Calculated properties

[AM05] Li2NaO3 in R32 (remark: doubtful: it includes the strain energy of another functional's geometry): energy of mixing from LiO and NaO in the P-6m2 structure = 104.0 meV/atom